With HSE06 (relaxed in HSE06), we obtain for interstitial H in amorphous In-Ga-Sn-O with an In:Ga:Sn atomic ratio of 1:1:1 (mean over sites) (remark: a learned potential made the glass; probably too shallow; leaves out levels buried in the valence band, so may be too shallow) an occupied KS level of H measured from the conduction-band minimum, q = -1 of -1.90 eV.

Calculations on interstitial H in amorphous In-Sn-Zn oxide (In:Sn:Zn = 3:1:2) (mean over sites) with DD-PBE0 (remark: a learned potential made the glass; leaves out levels buried in the valence band, so may be too shallow) yield an occupied KS level of H measured from the conduction-band minimum, q = -1 of -2.37 eV.